Relaxed structures from a DFT study of a regular Ga-O bond near the interface of Al2O3 on Al0.25Ga0.75N(0001)

They can include metastable forms and reference structures, such as a clean host or a free molecule. Learned potentials proposed many of the starting structures, and made any amorphous part.

A reaction's end (Al71Ga56H6N75O79), relaxed in HSE06:
287
Lattice="11.4785 0 0 -0.4415 11.47 0 -0.3357 -0.4538 23.5157" pbc="T T T"
N 3.488 0.891 0.021
N 5.575 3.185 0.048
N 2.527 4.003 0.124
N 10.949 4.799 0.121
N 7.841 5.5 0.073
N 0.799 10.098 0.068
N 0.355 1.689 0.208
N 8.721 2.403 0.159
N 4.709 6.296 0.206
N 6.918 8.6 0.191
N 6.532 0.17 0.324
N 1.733 7.088 0.286
N 10.039 7.85 0.329
N 3.946 9.337 0.257
N 9.112 10.928 0.331
Al 5.17 1.465 0.732
Ga 2.181 2.185 0.73
Ga 7.346 3.724 0.691
Ga 10.473 3.011 0.756
Ga 4.318 4.47 0.769
Ga 1.22 5.261 0.808
Ga 9.569 6.006 0.81
Ga 6.536 6.771 0.782
Al 3.485 7.581 0.849
Ga 2.564 10.631 0.763
Ga 10.953 11.346 0.812
Al 8.28 0.724 0.886
Ga 0.353 8.36 0.855
Ga 8.665 9.1 0.901
Al 5.662 9.843 0.866
N 5.166 1.402 2.677
N 2.149 2.178 2.705
N 10.511 2.978 2.71
N 7.394 3.734 2.691
N 4.311 4.498 2.73
N 6.519 6.807 2.737
N 3.395 7.57 2.736
N 2.547 10.678 2.724
N 8.237 0.69 2.764
N 1.236 5.311 2.761
N 9.608 6.022 2.765
N 0.389 8.318 2.796
N 8.721 9.099 2.818
N 5.656 9.9 2.752
N 10.944 11.38 2.755
Al 6.498 0.192 3.341
Al 3.438 0.94 3.34
Ga 5.634 3.201 3.321
Ga 2.545 3.984 3.346
Ga 3.864 9.376 3.349
Ga 0.361 1.706 3.357
Ga 8.73 2.484 3.355
Ga 10.945 4.755 3.38
Ga 7.827 5.511 3.357
Ga 4.749 6.292 3.35
Al 1.678 7.055 3.374
Ga 10.065 7.815 3.382
Ga 6.949 8.587 3.406
Ga 0.805 10.126 3.401
Ga 9.159 10.898 3.396
N 6.519 0.19 5.243
N 3.402 0.909 5.259
N 0.312 1.732 5.316
N 8.781 2.485 5.315
N 5.643 3.222 5.28
N 2.542 3.987 5.3
N 10.924 4.717 5.34
N 7.809 5.553 5.311
N 4.793 6.326 5.307
N 1.662 7.05 5.272
N 10.033 7.849 5.333
N 3.837 9.4 5.301
N 0.824 10.141 5.347
N 9.171 10.85 5.349
N 6.986 8.573 5.357
Ga 8.283 0.691 5.927
Ga 5.173 1.439 5.905
Ga 2.095 2.203 5.949
Al 10.503 2.968 5.945
Ga 7.414 3.743 5.916
Ga 4.32 4.517 5.885
Ga 1.22 5.268 5.943
Ga 9.602 6.038 5.918
Al 6.529 6.816 5.907
Ga 3.428 7.594 5.909
Ga 0.345 8.341 5.935
Al 8.733 9.095 5.931
Ga 5.631 9.88 5.913
Al 2.55 10.645 5.929
Ga 11.387 -0.069 5.966
N 4.275 4.509 7.824
N 6.535 6.817 7.794
N 8.753 9.109 7.827
N 2.569 10.624 7.833
N -0.059 -0.035 7.926
N 8.283 0.717 7.888
N 5.158 1.456 7.86
N 2.06 2.243 7.93
N 10.5 2.918 7.855
N 7.439 3.711 7.869
N 1.25 5.249 7.917
N 9.619 6.027 7.86
N 3.435 7.638 7.86
N 0.346 8.337 7.883
N 5.589 9.89 7.862
Ga 5.629 3.247 8.439
Ga 4.757 6.312 8.406
Ga 6.961 8.627 8.434
Ga 6.5 0.204 8.508
Ga 3.396 0.937 8.526
Al 0.329 1.705 8.55
Al 8.752 2.462 8.458
Al 2.573 3.996 8.461
Ga 10.908 4.732 8.495
Ga 7.844 5.534 8.463
Ga 1.681 7.079 8.497
Ga 10.06 7.807 8.506
Al 3.862 9.39 8.466
Ga 0.81 10.113 8.54
Ga 9.192 10.895 8.498
N 8.783 2.484 10.342
N 4.768 6.293 10.324
N 5.608 3.282 10.375
N 2.655 4.031 10.364
N 7.817 5.547 10.412
N 6.937 8.698 10.369
N 3.868 9.419 10.361
N 9.203 10.883 10.447
N 6.461 0.216 10.476
N 3.363 0.914 10.51
N 0.307 1.7 10.502
N 10.879 4.715 10.461
N 1.695 7.07 10.465
N 10.065 7.774 10.456
N 0.856 10.066 10.508
Ga 7.411 3.728 10.915
Ga 1.232 5.248 10.867
Ga 6.501 6.868 10.946
Ga 5.127 1.531 11.044
Ga 2.093 2.305 11.044
Al 10.466 2.954 11.041
Al 4.389 4.58 10.977
Ga 3.498 7.606 10.977
Ga 8.736 9.105 11.003
Al 5.603 9.908 10.99
Ga 8.284 0.704 11.054
Al 2.574 10.592 11.113
Ga -0.082 -0.202 11.19
Ga 9.546 6.019 11.169
Ga 0.339 8.28 11.155
H 1.602 0.52 12.496
H 8.347 0.743 12.592
O 4.748 4.765 12.737
O 1.111 5.121 12.685
O 6.577 7.3 12.722
O 5.364 9.871 12.732
O 7.355 3.378 12.75
O 3.865 7.455 12.784
O 9.003 8.919 12.825
H 1.341 1.127 12.857
O 4.752 2.047 12.863
O 10.426 3.015 12.868
O 2.634 10.642 12.917
O 1.966 2.746 12.981
O 9.009 6.09 13.011
O -0.321 10.593 12.999
O 0.21 7.894 13.053
Al 5.717 3.406 13.624
Al 8.121 7.596 13.556
Al 8.778 2.847 13.745
Al 0.501 3.709 13.681
Al 5.318 8.255 13.697
Al 3.986 6.007 13.81
Al 0.841 6.435 13.806
Al 4.192 10.691 13.828
Al 10.501 9.136 13.939
Al 3.334 2.247 13.993
Al 1.124 11.077 14.185
O 8.697 1.27 14.616
O -0.34 5.35 14.599
O 2.404 6.166 14.669
O 5.546 0.381 14.806
Al 9.346 5.695 14.8
O 6.963 8.523 14.757
O 3.089 0.734 14.942
O 4.186 3.596 14.857
O 5.101 6.746 14.925
O 4.269 9.278 14.879
O 0.437 0.775 15.024
O 9.615 7.587 14.988
O 6.707 2.907 15.083
O 9.046 3.944 15.056
O 9.463 10.168 15.129
Al 10.168 0.421 15.249
O 0.781 9.625 15.163
Al 7.047 1.075 15.422
O 0.835 3.35 15.401
O 7.533 5.84 15.517
Al 7.991 9.52 15.841
Al 6.507 7.211 16.014
Al 7.519 4.129 16.184
Al 4.508 0.752 16.329
Al -0.113 4.728 16.345
Al 2.363 6.338 16.44
O 7.26 10.994 16.398
Al 0.558 1.913 16.53
Al 4.378 3.872 16.604
Al 4.035 9.018 16.566
O 10.324 1.271 16.764
O 9.753 5.682 16.815
O 2.525 8.084 16.761
Al 1 9.096 16.801
O 0.746 6.126 16.887
Al 9.652 7.464 16.918
O 6.15 1.327 17.019
O 7.989 8.152 16.979
O 3.825 2.27 17.118
O 5.953 4.426 17.244
O 5.315 7.934 17.231
O 3.28 5.109 17.311
O 10.812 8.765 17.318
O 3.942 10.66 17.287
O -0.203 3.395 17.558
O 8.504 3.694 17.67
Al 7.16 0.28 17.917
Al 9.626 2.371 17.941
O 1.518 1.312 17.975
O 1.57 9.799 18.383
O 8.494 1.09 18.63
Al 9.086 5.234 18.565
Al 3.262 2.232 18.795
O 9.726 7.096 18.864
Al 5.066 7.584 18.954
Al 10.281 9.209 18.985
Al 1.521 -0.084 19.101
Al 5.893 4.549 19.068
O 5.896 10.706 19.081
O 2.102 3.581 19.22
O 8.682 10.012 19.225
Al 4.075 10.572 19.209
O -0.634 10.921 19.189
Al 0.274 3.355 19.341
Al 2.929 5.211 19.254
O 4.651 5.922 19.319
O 3.742 8.733 19.27
O 1.686 6.557 19.371
O 3.393 0.53 19.467
O 10.554 2.052 19.48
O 4.779 3.198 19.526
O 10.647 4.834 19.502
Al 1.944 8.36 19.539
Al 9.84 0.386 19.566
O 7.534 5.114 19.583
Al -0.184 6.566 19.698
Al 7.102 9.611 19.732
O 6.489 8.02 19.817
O 0.114 8.42 19.965
O 1.581 -0.342 21.022
O 6.707 2.006 21.226
O 0.542 3.521 21.224
O 3.043 5.032 21.179
O 3.976 10.534 21.19
O 9.277 0.527 21.29
O 3.405 2.201 21.437
Al 5.216 2.856 21.421
O 5.788 4.679 21.423
O 2.044 8.59 21.354
O 8.929 3.765 21.484
Al 7.586 5.045 21.521
O 10.804 6.282 21.46
O 7.225 9.68 21.502
Al 3.178 0.377 21.553
O 8.01 6.845 21.612
O 4.816 7.561 21.605
O 10.016 9.198 21.628
Al 0.47 9.522 21.634
Al 10.587 4.461 21.718
Al 8.322 2.039 21.779
Al 2.235 3.55 21.755
Al 6.618 7.995 21.761
Al 4.464 5.813 21.852
Al 3.666 8.928 21.906
Al 9.622 7.459 22.018
Al 8.739 10.396 22.028
H 0.014 1.214 22.704
H 6.226 -0.303 22.816
H 1.366 6.658 22.782

A reaction's end (Al71Ga56H6N75O79), relaxed in HSE06:
287
Lattice="11.4785 0 0 -0.4415 11.47 0 -0.3357 -0.4538 23.5157" pbc="T T T"
N 3.485 0.88 0.011
N 5.569 3.175 0.039
N 2.525 3.995 0.122
N 10.94 4.796 0.119
N 7.831 5.493 0.072
N 0.795 10.085 0.06
N 0.349 1.679 0.196
N 8.716 2.396 0.152
N 4.704 6.287 0.208
N 6.912 8.589 0.184
N 6.529 0.16 0.315
N 1.729 7.077 0.281
N 10.029 7.843 0.334
N 3.943 9.325 0.254
N 9.105 10.915 0.328
Al 5.167 1.454 0.722
Ga 2.176 2.174 0.718
Ga 10.469 3.004 0.746
Ga 7.34 3.714 0.685
Ga 4.314 4.46 0.767
Ga 1.215 5.251 0.803
Ga 9.562 5.998 0.81
Ga 6.529 6.763 0.782
Al 3.479 7.57 0.846
Ga 0.348 8.346 0.849
Ga 2.559 10.619 0.754
Ga 10.948 11.335 0.8
Al 8.276 0.715 0.877
Ga 8.656 9.09 0.901
Al 5.659 9.832 0.859
N 5.165 1.389 2.666
N 2.147 2.163 2.693
N 10.509 2.965 2.699
N 7.389 3.721 2.682
N 4.308 4.484 2.723
N 6.514 6.793 2.734
N 3.391 7.552 2.731
N 5.655 9.884 2.742
N 2.545 10.662 2.713
N 10.941 11.365 2.741
N 8.235 0.677 2.753
N 1.233 5.296 2.754
N 9.603 6.008 2.763
N 0.387 8.299 2.789
N 8.716 9.085 2.814
Al 6.497 0.177 3.327
Al 3.436 0.925 3.326
Ga 0.359 1.691 3.343
Ga 8.727 2.471 3.342
Ga 5.631 3.189 3.313
Ga 2.543 3.969 3.337
Ga 4.745 6.276 3.349
Ga 3.863 9.358 3.336
Ga 10.944 4.741 3.374
Ga 7.823 5.497 3.352
Al 1.675 7.037 3.37
Ga 10.062 7.801 3.375
Ga 6.946 8.572 3.401
Ga 0.801 10.109 3.385
Ga 9.157 10.884 3.384
N 6.523 0.169 5.224
N 3.403 0.888 5.242
N 0.311 1.713 5.299
N 8.778 2.47 5.299
N 5.642 3.211 5.269
N 2.541 3.967 5.289
N 10.925 4.7 5.333
N 7.807 5.537 5.304
N 4.791 6.302 5.305
N 1.662 7.025 5.269
N 10.033 7.832 5.324
N 6.986 8.551 5.35
N 3.84 9.374 5.284
N 0.821 10.117 5.328
N 9.171 10.831 5.335
Ga 11.388 -0.089 5.947
Ga 8.286 0.673 5.909
Ga 5.181 1.422 5.876
Ga 2.094 2.184 5.933
Al 10.5 2.948 5.928
Ga 7.413 3.726 5.907
Ga 4.313 4.496 5.888
Ga 1.223 5.241 5.944
Ga 9.601 6.02 5.907
Al 6.526 6.796 5.904
Ga 3.429 7.571 5.905
Ga 0.345 8.319 5.925
Al 8.733 9.078 5.92
Ga 5.631 9.86 5.898
Al 2.55 10.616 5.899
N 5.179 1.439 7.819
N 10.496 2.893 7.832
N 4.262 4.481 7.834
N 9.616 6.009 7.845
N 6.53 6.796 7.792
N 8.755 9.092 7.817
N 5.591 9.866 7.843
N 2.571 10.581 7.791
N -0.053 -0.059 7.903
N 8.292 0.698 7.865
N 2.064 2.211 7.911
N 7.441 3.695 7.86
N 1.256 5.21 7.924
N 3.438 7.606 7.856
N 0.35 8.308 7.873
Al 8.752 2.441 8.446
Ga 5.63 3.227 8.424
Ga 4.758 6.282 8.414
Ga 6.963 8.609 8.424
Al 3.865 9.363 8.446
Ga 6.511 0.182 8.477
Ga 3.42 0.893 8.451
Al 0.327 1.684 8.522
Al 2.569 3.947 8.491
Ga 10.899 4.705 8.473
Ga 7.844 5.518 8.457
Ga 1.682 7.045 8.489
Ga 10.06 7.786 8.491
Ga 0.816 10.09 8.515
Ga 9.199 10.881 8.484
N 8.777 2.463 10.33
N 4.768 6.255 10.339
N 3.874 9.39 10.339
N 6.481 0.194 10.434
N 3.429 0.83 10.383
N 5.606 3.266 10.36
N 2.632 3.934 10.432
N 10.854 4.686 10.421
N 7.815 5.538 10.407
N 10.068 7.758 10.443
N 6.946 8.689 10.36
N 9.223 10.882 10.43
N 0.292 1.683 10.47
N 1.697 7.026 10.459
N 0.859 10.051 10.482
Ga 7.409 3.714 10.895
Ga 1.208 5.193 10.859
Ga 3.5 7.588 10.95
Ga 8.288 0.683 11.045
Ga 5.143 1.497 10.982
Ga 2.118 2.106 11.021
Al 10.453 2.941 11.036
Al 4.377 4.537 10.999
Ga 6.507 6.861 10.952
Ga 8.755 9.109 10.979
Al 5.604 9.903 10.968
Ga 0.347 8.266 11.113
Al 2.58 10.575 11.084
Ga -0.051 -0.172 11.159
Ga 9.548 6.004 11.154
H 8.295 0.707 12.585
H 2.123 1.473 12.555
O 0.847 5.203 12.643
O 7.339 3.41 12.732
O 6.608 7.367 12.717
O 5.354 9.929 12.712
O 4.774 2.031 12.801
O 4.724 4.764 12.772
O 3.883 7.516 12.761
O 9.077 9.003 12.811
O 10.358 3.052 12.867
O 2.619 10.691 12.879
O 9.014 6.152 12.999
O 0.235 8.003 13.043
O -0.243 10.798 12.986
Al 8.168 7.692 13.539
O 2.093 3.345 13.586
Al 5.729 3.376 13.633
Al 5.344 8.336 13.682
Al 8.702 2.882 13.8
Al 0.249 3.867 13.786
Al 4.035 6.094 13.772
Al 0.801 6.515 13.78
Al 4.173 10.753 13.82
Al 3.369 2.153 13.926
Al 10.585 9.284 13.911
H 2.406 4.152 14.02
Al 1.177 11.167 14.161
O 8.749 1.279 14.61
O 2.405 6.103 14.604
O -0.372 5.484 14.656
O 6.983 8.587 14.747
O 5.589 0.412 14.795
Al 9.299 5.764 14.79
O 3.157 0.662 14.915
O 4.328 3.436 14.892
O 5.115 6.818 14.907
O 4.27 9.328 14.86
O 6.847 2.898 15.044
O 9.549 7.622 15.009
O 0.504 0.819 15.096
O 9.078 4.013 15.066
O 0.756 9.673 15.118
O 9.505 10.223 15.115
Al 10.223 0.475 15.256
Al 7.099 1.068 15.425
O 0.501 3.381 15.474
O 7.514 5.858 15.555
Al 8.036 9.557 15.832
Al 6.518 7.267 16.004
Al 7.538 4.146 16.211
Al 4.549 0.757 16.33
Al -0.216 4.763 16.43
Al 2.353 6.315 16.407
O 7.293 11.019 16.407
Al 4.025 9.027 16.54
Al 0.508 1.954 16.599
Al 4.398 3.82 16.617
O 2.507 8.082 16.681
O 10.304 1.281 16.806
Al 0.986 9.115 16.762
O 9.718 5.722 16.889
O 0.753 6.113 16.908
Al 9.62 7.497 16.933
O 6.174 1.35 17.012
O 7.972 8.204 16.994
O 3.805 2.234 17.137
O 5.304 7.948 17.216
O 5.963 4.384 17.253
O 3.282 5.08 17.261
O 10.807 8.775 17.307
O 3.956 10.664 17.279
O -0.239 3.423 17.667
O 8.508 3.706 17.696
Al 7.167 0.294 17.926
O 1.497 1.342 18.026
Al 9.617 2.381 18
O 1.568 9.799 18.35
Al 9.065 5.251 18.612
O 8.483 1.102 18.669
Al 3.23 2.22 18.809
O 9.723 7.151 18.908
Al 5.058 7.582 18.936
Al 10.271 9.194 18.994
Al 1.512 -0.094 19.104
Al 5.881 4.541 19.073
O 5.896 10.708 19.075
O 2.091 3.591 19.238
O 3.734 8.731 19.246
O 8.676 10.017 19.229
Al 4.077 10.569 19.199
O -0.64 10.912 19.187
Al 2.919 5.212 19.252
O 4.636 5.917 19.287
Al 0.259 3.355 19.401
O 1.683 6.563 19.37
O 3.387 0.515 19.47
O 10.542 2.042 19.542
O 4.764 3.194 19.527
Al 1.944 8.367 19.529
Al 9.834 0.372 19.583
O 10.616 4.857 19.569
O 7.514 5.124 19.596
Al -0.183 6.587 19.726
Al 7.095 9.604 19.723
O 6.481 8.012 19.804
O 0.129 8.439 19.968
O 1.579 -0.355 21.018
O 6.702 2.01 21.218
O 0.536 3.532 21.249
O 3.038 5.036 21.179
O 3.98 10.523 21.184
O 9.263 0.514 21.302
O 2.051 8.585 21.348
O 3.394 2.194 21.429
Al 5.208 2.85 21.418
O 5.774 4.677 21.418
Al 3.177 0.365 21.544
O 8.918 3.768 21.489
Al 7.572 5.04 21.536
O 10.824 6.309 21.49
O 7.214 9.668 21.495
O 8.006 6.837 21.611
O 4.812 7.551 21.595
O 10.007 9.192 21.621
Al 0.471 9.511 21.629
Al 10.575 4.48 21.717
Al 8.318 2.035 21.772
Al 2.236 3.551 21.756
Al 6.611 7.985 21.754
Al 4.455 5.81 21.861
Al 3.667 8.921 21.905
Al 9.612 7.462 22.024
Al 8.726 10.382 22.027
H 0.007 1.205 22.693
H 6.221 -0.317 22.806
H 1.36 6.647 22.778
